Calculated properties

PBEsol gives Al3 Co1 Ni2 Ru2(11-20) surface (space group #160) (film thickness 8.2 Å) a D(E) averaged from about 0.2 eV below to about 0.2 eV above EF of 0.875 states/eV per atom, a degree of spin polarisation around EF of -32.55 % and a largest atomic spin magnetic moment of 1.796 Bohr magnetons.
PBEsol predicts that the (11-20) surface of Nb3VGa2C2 (space group P3m1) (4.6 Å film) has a D(E) averaged from about 0.2 eV below to about 0.2 eV above EF of 0.563 states/eV per atom.
PBEsol gives C2 Co1 Sc1(100) surface (space group #129) (film thickness 8.3 Å) a D(E) averaged from about 0.2 eV below to about 0.2 eV above EF of 0.341 states/eV per atom.
rVV10 gives an isolated sheet of Cr2 Pd1 Te6 (space group #162) (1-layer) a D(E) averaged from about 0.2 eV below to about 0.2 eV above EF of 0.419 states/eV per atom, a degree of spin polarisation around EF of 49.31 % and a largest atomic spin magnetic moment of 2.805 Bohr magnetons.
r2SCAN predicts that Cu4 Ni4 Rh1(001) surface (space group #139) (film thickness 5.3 Å) has a D(E) averaged from about 0.2 eV below to about 0.2 eV above EF of 0.893 states/eV per atom, a degree of spin polarisation around EF of -65.78 % and a largest atomic spin magnetic moment of 0.813 Bohr magnetons.
r2SCAN+rVV10 gives Fe1 Ni1 Zn2(110) surface (space group #123) (film thickness 7.4 Å) a D(E) averaged from about 0.2 eV below to about 0.2 eV above EF of 0.565 states/eV per atom, a degree of spin polarisation around EF of -36.78 % and a largest atomic spin magnetic moment of 2.931 Bohr magnetons.
PBEsol gives Al1 Ce2 Ru2 (space group #64) a D(E) averaged from about 0.2 eV below to about 0.2 eV above EF of 1.458 states/eV per atom.
HSE06 predicts that Au2 Pd5 V1(100) surface (space group #139) (film thickness 5.9 Å) has a D(E) averaged from about 0.2 eV below to about 0.2 eV above EF of 0.224 states/eV per atom, a degree of spin polarisation around EF of 29.06 % and a largest atomic spin magnetic moment of 1.979 Bohr magnetons.